DFT results

crystal & case & method & Bader charge of the reacting Ru atom at the transition state [e] & Bader charge of the reacting Hf atom at the transition state [e] & Bader charge of the reacting N atom at the transition state [e] \\
\hline
bare Ru(0001) surface & reaction Hf(NEtMe)4 → Hf(NEtMe)3* + NEtMe* (Hf(NEtMe)4 = tetrakis(ethylmethylamido)hafnium) at a full inhibitor layer of aniline (bound by aniline → C6H6N* + ½ H2; 1.9 per nm²), 1.57 nm² cell & r2SCAN+rVV10 & 0.17 & 2.38 & -1.11 \\